| Crystal | Space group | Functional | Result |
|---|---|---|---|
| Lu(SeO3)F | P2_1/c | r2SCAN meta-GGA | CBM effective mass 1.60 m_e |
| silver chromium fluoride (AgCrF6) | P-1 | r²SCAN+U | CBM effective mass 5.80 m_e |
| ordered NiRhGe0.5Si0.5 | Pmc2_1 | r2SCAN meta-GGA | real dielectric function ε1(633 nm) 2.3; imaginary part of the dielectric function at 633 nm 22 |
| Ta-Co-Zn compound TaCo2Zn | Fm-3m | r2SCAN meta-GGA | abs. cross section per particle volume (small sphere in water, 400–700 nm) 8.4 μm²/μm³; abs. cross section per particle volume (small sphere in water, 700–1350 nm) 4.1 μm²/μm³ |